Computed values

At the HSE03 level, a Ge_{Al} center in cubic Laves phase Al2La (1 in 16) shows a density of states within about 0.4 eV of the Fermi level of 0.477 states/eV per atom.
At the DFT (r2SCAN) level, the (100) surface plane of CaGeNi in P4/nmm (12.4 Å film) shows a mean distance to the nearest neighbour of 2.527 Å, a distance between the film's outermost nuclei of 10.71 Å and a shortest distance between two atoms of 2.309 Å.
According to DFT (r2SCAN), a Mg_{i} (q = 0) center in Cd5MgTe6 in P2 (24-atom cell) has a largest shift of a host atom of 0.117 Å.
According to DFT (LDA), an O_{N} center (site 5 of 7) in Hf3N7NbZr3 in Cm (1 in 21) has a density of states within about 0.4 eV of the Fermi level of 0.330 states/eV per atom.
According to hybrid DFT (HSE06), the (11-20) surface of SrCuGe in P63/mmc (4.1 Å film) has a computed band gap of 0.00 eV.
According to optB88-vdW, a Ni_{Sb} (q = 0) center (4-fold site) in Ni4Sb3SnSr2 in P-4m2 (30-atom cell, from the pure elements) (remark: doubtful: it includes the strain energy of another functional's geometry) has a formation energy of 1.06 eV.
According to DFT-PBEsol, Co8NiPt2 in Cm has a density of states within about 0.4 eV of the Fermi level of 1.113 states/eV per atom, a spin polarisation near the Fermi level of -57.90 %, a largest spin moment on one atom of 1.750 μB and an energy of mixing from Co8Ni3 and Co8Pt3 in the C2/m structure of 2.706 meV/atom.
According to DFT (r2SCAN), the (001) surface plane of GaP in P4_2/mnm (7.7 Å film) has an ionization energy of 5.75 eV. In experiments on GaP (F-43m), the ionisation energy is 5.86 eV.